O vacancy near the amorphous-Al2O3/bixbyite-In2O3(001) interface, z = 1.1 Å into a-Al2O3 (z = 0 at interface 2), bonding neighbors: 3 Al, 1 In
functional: TASK
remark: one site in one model; one charge is only metastable; a nearby site is lower; a lower state of another sort isn't counted; not converged with the cell's size; a lower structure may be missing; the same calculation in HSE06 missed its lab check
transition level above valence band of bixbyite In2O3 (+2/0): 3.25 eV